| Formula | Symmetry | Method | Remark | Result |
|---|---|---|---|---|
| Na₃Cl₂I | P-6m2, No. 187 | DFT (LDA) | - | formation energy from the elements -1.75 eV/atom |
| ordered W₀.₂₅Mo₀.₇₅S₂ | Pmm2, No. 25 | DFT (LDA) | doubtful | CBM effective mass 0.71 m_0 |
| Ga₃Al₃N₅P | Cm, No. 8 | PBE+D4 | - | theoretical band gap 0.00 eV |
| Th₂Zn | I4/mcm, No. 140 | DFT (r2SCAN) | without LO-TO splitting | highest optical phonon frequency at Γ 155 cm⁻¹ |